- scheelite-type zirconium germanate, substitutional Mn impurity at the Ge site (Mn_Ge), 25% Mn: HSE06 hybrid DFT lattice parameter along the a axis 4.868 angstrom, c lattice constant 10.50 angstrom, average distance from the dopant site to its 4 nearest neighbors 1.814 angstrom, ΔV_atom/V_atom -0.391 %
- CrMo3Nb4 [P4/mmm], substitutional Zr impurity at the Nb site (Zr_Nb) (8-fold site), 1 in 16: HSE06 hybrid DFT substitution energy 0.77 eV
- InPdTi(10-10) slab [P-62m], 4.4 Å film: HSE06 hybrid DFT (remark: doubtful: it includes the strain energy of another functional's geometry) surface energy σ 1.38 J m⁻²
- GaGe2Bi, (110) film, about 8 Å thick, with Sb for the outermost Bi: MS-B86bl calculated VBM–CBM gap 0.00 eV
- Sc2Al3N5 [Imm2]: vdW-DF-cx calculated width of the largest electronic gap close to E_F 2.656 eV, calculated energy gap between occupied and unoccupied states 2.656 eV
- Fe2TlS2 [I4/mmm], (100) surface, 3.6 Å film: GGA-PBEsol surface energy σ 0.93 J m⁻²
- VTaCSe2 [P3m1]: HSE06+D3(BJ) DOS within ~0.2 eV of E_F 0.175 states/eV per atom
- Ag3MnS4(100) slab [I-42m], 5.6 Å film: HSE12s calculated VBM–CBM gap 0.41 eV
- SnPdSe3, two-dimensional (2D) nanosheet: DFT-LDA (remark: doubtful: the average over energy may be far from the value at the Fermi level itself, and can even change the other way) DOS within ~0.4 eV of E_F 0.431 states/eV per atom
- 1T-palladium diselenide: HSE06+D3(BJ) DOS within ~0.4 eV of E_F 0.291 states/eV per atom
- In6Ag4Au5 [Cm], substitutional Zn impurity at the In site (Zn_In) (site 1 of 6), 1 in 18: r2SCAN meta-GGA substitution energy 0.58 eV
- ZnCd3S4 [R3m], substitutional Li impurity at the Zn site (Li_Zn), 1 in 4: r2SCAN meta-GGA substitution energy 0.48 eV
- Zn2Cd3Se4Te [Imm2], neutral vacancy on the Se sublattice (V_Se) (next to 3 Cd and 1 Zn), 30-atom cell: r2SCANh calculated width of the largest electronic gap close to E_F 1.820 eV, calculated energy gap between occupied and unoccupied states 1.820 eV
- Cu3CoAlTa [R3m]: EAM (force field) Debye temperature from elastic wave velocities 331.1 K
- Ga4InP4Sb(100) slab [Imm2], 4.0 Å film: r2SCAN meta-GGA calculated VBM–CBM gap 1.89 eV
- Al8Cu4Yb [Immm], neutral antisite Cu on the Al sublattice (Cu_Al) (10-fold site), 26-atom cell: PBEsol+D3(BJ) DOS within ~0.4 eV of E_F 0.242 states/eV per atom
- ZrPtSi [P-62m], (10-10) surface, 3.8 Å film: HSE06 hybrid DFT calculated VBM–CBM gap 0.00 eV
- Ir2Mg2Sr(100) slab [I4/mmm], 8.7 Å film: GGA-PBEsol work function 3.70 eV
- Na6AsBi(11-20) slab [P-6m2], 5.2 Å film: HSE06 hybrid DFT ionisation energy 3.09 eV
- Bi4As2S3 [P-3m1], Te substituting for As, 1 in 8: DFT-LDA (remark: doubtful: it includes the strain energy of another functional's geometry) substitution energy 0.08 eV
- GaAl3Mg10Ca2 [C2]: GGA-PBEsol mean separation ⟨d⟩ between gallium and its 9 closest neighbors 2.912 angstrom, mean separation ⟨d⟩ between aluminum and its 9 closest neighbors 2.952 angstrom
- MgO8Cl2 [P21/c], neutral vacancy on the O sublattice (V_O) (site 1 of 4), 44-atom cell, from the pure elements: GGA-PBEsol defect formation enthalpy ΔH_f 0.77 eV
- ZnCo3(10-10) slab [R-3m], 5.1 Å film: r2SCAN meta-GGA surface energy σ 2.11 J m⁻²
- Zn2CoTi3(101) slab [P4/mmm], 11.5 Å film: GGA-PBEsol DOS within ~0.2 eV of E_F 0.961 states/eV per atom, spin polarization near the Fermi level 2.74 %